Simulation summary

r2SCAN+rVV10 gives C2H12F6N2Si [Pnnm] a N–H nearest-neighbor distance of 1.03 Å, a H–C nearest-neighbor distance of 1.09 Å and a Si–F nearest-neighbor distance of 1.70 Å.
r2SCAN predicts that Mg<sub>2</sub>Pd<sub>4</sub>GaSn [R-3m] has a calculated band gap of 0.0 eV.
r2SCAN+U shifted to the HSE06 gap predicts that V<sub>4</sub>O<sub>9</sub> [Cmmm] has a calculated absorption threshold measured from the band-gap energy of 0.21 eV, a direct-transition absorption onset at α = 10 × 10⁴ cm⁻¹ of 3.04 eV, an optical absorption coefficient for vertical transitions at a wavelength of 589 nm of 1.4 per μm and a limiting efficiency of a 0.5-micrometre-thick solar cell based on the direct absorption spectrum of 18.8 %.
r2SCAN+rVV10 shifted to the HSE06 gap gives Rb<sub>3</sub>Sm<sub>2</sub>ErS<sub>6</sub> [C2/m] a RI (λ = 589 nm, ⊥ ab plane) of 2.18, a n<sub>b</sub>(589 nm) of 2.30 and a n<sub>a</sub>(589 nm) of 2.30.
r2SCAN predicts that RhF<sub>3</sub> (rhodium trifluoride) [Fd-3m] has a ⟨q<sub>Bader</sub>⟩(Rh) of 1.72 e and a ⟨q<sub>Bader</sub>⟩(F) of -0.57 e.
r2SCAN predicts that CaAsN [P2<sub>1</sub>/m] has a density of states at the Fermi level of 0.020 per eV per atom.
r2SCAN+rVV10 predicts that BaAg<sub>2</sub>GeSe<sub>2</sub>S<sub>2</sub> [C2] has a ⟨q<sub>Bader</sub>⟩(Ag) of 0.34 e, a ⟨q<sub>Bader</sub>⟩(Ba) of 1.51 e, a ⟨q<sub>Bader</sub>⟩(Ge) of 1.24 e, a ⟨q<sub>Bader</sub>⟩(Se) of -0.79 e and a ⟨q<sub>Bader</sub>⟩(S) of -0.92 e.
r2SCAN+rVV10 shifted to the HSE06 gap gives C7H13N3O3 [P21] a n<sub>b</sub>(589 nm) of 1.50, a refractive index at 589 nm for light polarized at 28° to a of 1.73 and a refractive index n for 589 nm light polarised at 20° to the c axis of 1.83.